DFT results

We ran PBE+D3(BJ) on a 2D form of tetragonal AuBr (P4₂/ncm, no. 138) (layer count 5) (remark: doubtful) and found that its average nearest-neighbor distance is 2.487 Å.

We ran PBE on rhombohedral PbZnSe₂ (R3m, no. 160) and found that its average electron effective mass is 0.17 m0.

We ran EAM (force field) on orthorhombic TaWMo (Cmmm, no. 65) and found that its average volume per atom is 16 A^3/atom.

When the (110) surface of TiNbC2 (P4/mmm) (6.6 Å film) is calculated with r²SCAN, the calculated energy gap is 0.0 eV.

We ran MACE-MPA-0 (machine-learned potential) on a (11-20)-oriented trigonal HfNbCrN₃ surface (P3m1, no. 156) (film thickness 6.3 Å) and found that its specific surface energy is 2.1 J m⁻².

When the (10-11) surface of Li6TeO6 (R-3) (15.0 Å film) is calculated with PBEsol, the ionisation energy is 4.9 eV.

We ran MACE-MPA-0 (machine-learned potential) on SnGeSi4O12 (C2) and found that its bulk modulus B is 105 GPa.

We ran HSE06 on tetragonal Sn₅C₄Ge (I-4, no. 82) and found that its calculated energy gap is 0.8 eV.

We ran LDA on monoclinic Si₄CGe₃ (Cm, no. 8) (remark: doubtful: it relaxed to a cell whose proportions differ from the given one's by over 8%) and found that its electronic DOS in a window of about ±0.4 eV centered on the Fermi energy is 0.105 states/eV per atom.

We ran PBE on trigonal TaNbC (P3m1, no. 156) (remark: doubtful: it includes the strain energy of another functional's geometry) and found that its heat of formation is -0.6 eV per atom.

We ran PET-OMat-S (machine-learned potential) on tetragonal Fe₃Co₂Ni (P4/mmm, no. 123) (remark: without LO-TO splitting) and found that its ω_max(Γ) is 247 cm⁻¹.

We ran WC on a (100) film of InBi (about 12 Å thick, with P for the outermost Bi) and found that its E_vac − EF is 4.1 eV.